wurtzite zinc oxide (space group P6_3mc, #186), Hf_Zn, charge +2, no free-carrier scattering, 1e20 defects/cm³, averaged over directions by HSE06 (partly with r²SCAN force constants) + T-matrix and Boltzmann transport (remark: the same calculation in r2SCAN missed its lab check on dopants that give free carriers; the defect's scattering is probably a little low; the change in the bonds probably reaches beyond the atoms calculated) => phonon thermal conductivity at 300 K with defect-induced force-constant changes but no mass difference 35.7 W/mK
3C-SiC (space group F-43m), Ni on C's site, charge +2, Ni relaxed off the site, like an interstitial beside a vacancy, no free-carrier scattering, 1e20 defects/cm³ by HSE06 (partly with r²SCAN force constants) + T-matrix and Boltzmann transport (remark: the same calculation in r2SCAN missed its lab check on dopants that give free carriers; the defect's scattering is probably a little low; may not be converged in the phonon mesh; from a small supercell, whose images affect the defect strongly) => phonon thermal conductivity at 300 K with defect-induced force-constant changes but no mass difference 211 W/mK
bixbyite In2O3 (space group Ia-3), interstitial Fe, charge +3, 5 unpaired electrons, no free-carrier scattering by r²SCAN + T-matrix and Boltzmann transport (remark: this method missed its lab check on dopants that give free carriers; the defect's scattering is probably a little low; leaves out scattering by the defect's spin or reorientation; rough, as it's largely extrapolated to long waves) => κL at 300 K with 1 × 10²¹ defects/cm³ 2.76 W/mK
alpha-alumina, Mn_Al, charge -1, 5 unpaired electrons, no free-carrier scattering, 1e20 defects/cm³, averaged over directions by r²SCAN + T-matrix and Boltzmann transport (remark: this method missed its lab check on dopants that give free carriers; the defect's scattering is probably a little low; leaves out scattering by the defect's spin or reorientation) => phonon thermal conductivity at 300 K with defect-induced force-constant changes but no mass difference 35.4 W/mK
cubic gallium phosphide, H_i, charge -1, no free-carrier scattering by r²SCAN + T-matrix and Boltzmann transport (remark: this method missed its lab check on dopants that give free carriers; the defect's scattering is probably a little low; may not be converged in the phonon mesh) => κL at 300 K with 1 × 10¹⁷ defects/cm³ 102 W/mK, lattice thermal conductivity at 300 K for a defect concentration of 1 × 10¹⁸ cm⁻³ 93.5 W/mK, κL at 300 K with 1 × 10¹⁹ defects/cm³ 68.7 W/mK, kph (300 K, defect conc. 1e20 cm⁻³) 38.2 W/mK, κL at 300 K with 1 × 10²¹ defects/cm³ 18.1 W/mK
rutile SnO2 (space group P42/mnm), Nb on Sn's site, charge +1, no free-carrier scattering, averaged over directions by HSE06 (partly with r²SCAN force constants) + T-matrix and Boltzmann transport (remark: the same calculation in r2SCAN missed its lab check on dopants that give free carriers; the defect's scattering is probably a little low; the change in the bonds probably reaches beyond the atoms calculated) => κL at 300 K with 1 × 10¹⁷ defects/cm³ 47.7 W/mK, lattice thermal conductivity at 300 K for a defect concentration of 1 × 10¹⁸ cm⁻³ 47.6 W/mK, κL at 300 K with 1 × 10¹⁹ defects/cm³ 46.8 W/mK, kph (300 K, defect conc. 1e20 cm⁻³) 41.4 W/mK, κL at 300 K with 1 × 10²¹ defects/cm³ 25.6 W/mK
zinc-blende boron phosphide, As_B, neutral by HSE06 (partly with r²SCAN force constants) + T-matrix and Boltzmann transport (remark: the same calculation in r2SCAN missed its lab check; rough, as its electronic state depends on the k-points; the force constants are rough) => κL at 300 K with 1 × 10¹⁷ defects/cm³ 529 W/mK, lattice thermal conductivity at 300 K for a defect concentration of 1 × 10¹⁸ cm⁻³ 491 W/mK, κL at 300 K with 1 × 10¹⁹ defects/cm³ 353 W/mK, kph (300 K, defect conc. 1e20 cm⁻³) 145 W/mK
ZnInGaO4 (indium gallium zinc oxide) (space group R3m, #160), Fe_In, ordered model, charge +2, 3 unpaired electrons, no free-carrier scattering, 1e20 defects/cm³, averaged over directions by PBEsol (partly with r²SCAN force constants) + T-matrix and Boltzmann transport (remark: the same calculation in r2SCAN missed its lab check on dopants that give free carriers; the defect's scattering is probably a little low; leaves out scattering by the defect's spin or reorientation; the change in the bonds probably reaches beyond the atoms calculated; the real, disordered material conducts heat much less well) => phonon thermal conductivity at 300 K with defect-induced force-constant changes but no mass difference 18.7 W/mK
cubic indium phosphide (space group F-43m, #216), Bi_In, neutral by r²SCAN + T-matrix and Boltzmann transport (remark: this method missed its lab check) => κL at 300 K with 1 × 10¹⁷ defects/cm³ 62.9 W/mK, lattice thermal conductivity at 300 K for a defect concentration of 1 × 10¹⁸ cm⁻³ 55.1 W/mK, κL at 300 K with 1 × 10¹⁹ defects/cm³ 37.1 W/mK, kph (300 K, defect conc. 1e20 cm⁻³) 19.5 W/mK, κL at 300 K with 1 × 10²¹ defects/cm³ 7.23 W/mK
zinc-blende gallium arsenide, Cl_As, charge +2, no free-carrier scattering, 1e20 defects/cm³ by r²SCAN + T-matrix and Boltzmann transport (remark: this method missed its lab check on dopants that give free carriers; the defect's scattering is probably a little low; rough, as a distortion around the defect is nearly unstable) => phonon thermal conductivity at 300 K with defect-induced force-constant changes but no mass difference 20.9 W/mK
zinc-blende aluminum phosphide (space group F-43m, #216), Ga_Al, neutral by HSE06 (partly with r²SCAN force constants) + T-matrix and Boltzmann transport (remark: the same calculation in r2SCAN missed its lab check) => κL at 300 K with 1 × 10¹⁷ defects/cm³ 105 W/mK, lattice thermal conductivity at 300 K for a defect concentration of 1 × 10¹⁸ cm⁻³ 104 W/mK, κL at 300 K with 1 × 10¹⁹ defects/cm³ 95.7 W/mK, kph (300 K, defect conc. 1e20 cm⁻³) 62.4 W/mK, κL at 300 K with 1 × 10²¹ defects/cm³ 25.7 W/mK
cubic boron nitride, H_N, charge -2, H relaxed off the site, like an interstitial beside a vacancy, no free-carrier scattering, 1e20 defects/cm³ by HSE06 (partly with r²SCAN force constants) + T-matrix and Boltzmann transport (remark: the same calculation in r2SCAN missed its lab check on dopants that give free carriers; the defect's scattering is probably a little low; from a small supercell, whose images affect the defect strongly) => lattice thermal conductivity κL at 300 K for a boundary mean free path of 20 nm 54.4 W/mK, lattice thermal conductivity κL at 300 K for a boundary mean free path of 100 nm 125 W/mK, lattice thermal conductivity κL at 300 K for a boundary mean free path of 1000 nm 227 W/mK
wurtzite aluminum nitride (space group P6_3mc, #186), Ru_Al, charge +1, no free-carrier scattering, 1e20 defects/cm³, averaged over directions by PBEsol (partly with r²SCAN force constants) + T-matrix and Boltzmann transport (remark: the same calculation in r2SCAN missed its lab check on dopants that give free carriers; the defect's scattering is probably a little low; from a small supercell, whose images affect the defect strongly) => lattice thermal conductivity κL at 300 K for a boundary mean free path of 20 nm 27.5 W/mK, lattice thermal conductivity κL at 300 K for a boundary mean free path of 100 nm 54.3 W/mK, lattice thermal conductivity κL at 300 K for a boundary mean free path of 1000 nm 81.0 W/mK
wurtzite beryllium oxide (space group P6_3mc, #186), S_O, neutral, averaged over directions by HSE06 (partly with r²SCAN force constants) + T-matrix and Boltzmann transport (remark: the same calculation in r2SCAN missed its lab check) => κL at 300 K with 1 × 10¹⁷ defects/cm³ 382 W/mK, lattice thermal conductivity at 300 K for a defect concentration of 1 × 10¹⁸ cm⁻³ 379 W/mK, κL at 300 K with 1 × 10¹⁹ defects/cm³ 350 W/mK, kph (300 K, defect conc. 1e20 cm⁻³) 225 W/mK, κL at 300 K with 1 × 10²¹ defects/cm³ 92.5 W/mK
MgO (space group Fm-3m), B on Mg's site, charge +1, B relaxed off the site, no free-carrier scattering, 1e20 defects/cm³ by PBEsol (partly with r²SCAN force constants) + T-matrix and Boltzmann transport (remark: the same calculation in r2SCAN missed its lab check on dopants that give free carriers; the defect's scattering is probably a little low) => phonon thermal conductivity at 300 K with defect-induced force-constant changes but no mass difference 39.6 W/mK
beta-gallium oxide, Au_Ga, octahedral Ga site, charge +2, no free-carrier scattering, 1e20 defects/cm³, axes b < c < a by PBEsol (partly with r²SCAN force constants) + T-matrix and Boltzmann transport (remark: the same calculation in r2SCAN missed its lab check on dopants that give free carriers; the defect's scattering is probably a little low) => lattice contribution to the thermal conductivity parallel to a at 300 K 10.9 W/mK, lattice thermal conductivity along the b axis at 300 K 17.7 W/mK, κph (⊥ ab, T = 300 K) 14.3 W/mK
C (space group Fd-3m), Ce on C's site, neutral, 1e20 defects/cm³ by PBEsol (partly with r²SCAN force constants) + T-matrix and Boltzmann transport (remark: the same calculation in r2SCAN missed its lab check; from a small supercell, whose images affect the defect strongly) => lattice thermal conductivity at 300 K with defect scattering from the mass difference only 513 W/mK, phonon thermal conductivity at 300 K with defect-induced force-constant changes but no mass difference 510 W/mK
m-hafnium oxide, P_O, threefold O site, charge +5, P relaxed off the site, like an interstitial beside a vacancy, no free-carrier scattering, 1e20 defects/cm³, averaged over directions by HSE06 (partly with r²SCAN force constants) + T-matrix and Boltzmann transport (remark: the same calculation in r2SCAN missed its lab check on dopants that give free carriers; the defect's scattering is probably a little low; the host's anharmonic force constants fit less well than usual) => lattice thermal conductivity κL at 300 K for a boundary mean free path of 20 nm 4.03 W/mK, lattice thermal conductivity κL at 300 K for a boundary mean free path of 100 nm 5.68 W/mK, lattice thermal conductivity κL at 300 K for a boundary mean free path of 1000 nm 7.74 W/mK
tetragonal germanium dioxide, F_O, charge +1, no free-carrier scattering, 1e20 defects/cm³, averaged over directions by r²SCAN + T-matrix and Boltzmann transport (remark: this method missed its lab check on dopants that give free carriers; the defect's scattering is probably a little low) => phonon thermal conductivity at 300 K with defect-induced force-constant changes but no mass difference 49.1 W/mK
zinc-blende GeSi (space group F-43m), V on Ge's site, ordered model, charge -1, 2 unpaired electrons, no free-carrier scattering, 1e20 defects/cm³ by r²SCAN + T-matrix and Boltzmann transport (remark: this method missed its lab check on dopants that give free carriers; leaves out scattering by the defect's spin or reorientation; the real, disordered material conducts heat much less well) => lattice thermal conductivity κL at 300 K for a boundary mean free path of 20 nm 8.04 W/mK, lattice thermal conductivity κL at 300 K for a boundary mean free path of 100 nm 17.0 W/mK, lattice thermal conductivity κL at 300 K for a boundary mean free path of 1000 nm 31.8 W/mK
diamond-cubic germanium (space group Fd-3m, #227), Au_i, charge +1, no free-carrier scattering by PBEsol (partly with r²SCAN force constants) + T-matrix and Boltzmann transport (remark: the same calculation in r2SCAN missed its lab check on dopants that give free carriers; rough, as it's largely extrapolated to long waves; the host's gap nearly or wholly closes in this functional; rough, as an atom is too loosely held to be harmonic; sensitive to a small gap between the defect's levels) => κL at 300 K with 1 × 10²¹ defects/cm³ 7.57 W/mK
β-silicon nitride, Ta_Si, charge +1, no free-carrier scattering, 1e20 defects/cm³, averaged over directions by HSE06 (partly with r²SCAN force constants) + T-matrix and Boltzmann transport (remark: the same calculation in r2SCAN missed its lab check on dopants that give free carriers; the defect's scattering is probably a little low; this method makes the pure crystal's conductivity far too high) => phonon thermal conductivity at 300 K with defect-induced force-constant changes but no mass difference 115 W/mK
wurtzite gallium nitride (space group P6_3mc, #186), Hf_Ga, charge +1, no free-carrier scattering, 1e20 defects/cm³, averaged over directions by HSE06 (partly with r²SCAN force constants) + T-matrix and Boltzmann transport (remark: the same calculation in r2SCAN missed its lab check on dopants that give free carriers; the defect's scattering is probably a little low; from a small supercell, whose images affect the defect strongly) => phonon thermal conductivity at 300 K with defect-induced force-constant changes but no mass difference 175 W/mK
monoclinic zirconia, V_Zr, charge -4, no free-carrier scattering, 1e20 defects/cm³, averaged over directions by r²SCAN + T-matrix and Boltzmann transport (remark: this method missed its lab check on dopants that give free carriers; the defect's scattering is probably a little low; the change in the bonds probably reaches beyond the atoms calculated; the host's anharmonic force constants fit less well than usual; a lower structure may have been missed; this charge state may not be the stable one) => lattice thermal conductivity κL at 300 K for a boundary mean free path of 20 nm 3.98 W/mK, lattice thermal conductivity κL at 300 K for a boundary mean free path of 100 nm 5.20 W/mK, lattice thermal conductivity κL at 300 K for a boundary mean free path of 1000 nm 6.52 W/mK
diamond cubic Si (space group Fd-3m), interstitial Ag, charge +1, no free-carrier scattering, 1e20 defects/cm³ by r²SCAN + T-matrix and Boltzmann transport (remark: this method missed its lab check on dopants that give free carriers) => lattice thermal conductivity κL at 300 K for a boundary mean free path of 20 nm 13.2 W/mK, lattice thermal conductivity κL at 300 K for a boundary mean free path of 100 nm 25.1 W/mK, lattice thermal conductivity κL at 300 K for a boundary mean free path of 1000 nm 37.0 W/mK
B3 aluminum arsenide, P_As, neutral by r²SCAN + T-matrix and Boltzmann transport (remark: this method missed its lab check) => κL at 300 K with 1 × 10¹⁷ defects/cm³ 100 W/mK, lattice thermal conductivity at 300 K for a defect concentration of 1 × 10¹⁸ cm⁻³ 99.6 W/mK, κL at 300 K with 1 × 10¹⁹ defects/cm³ 92.5 W/mK, kph (300 K, defect conc. 1e20 cm⁻³) 64.0 W/mK, κL at 300 K with 1 × 10²¹ defects/cm³ 28.2 W/mK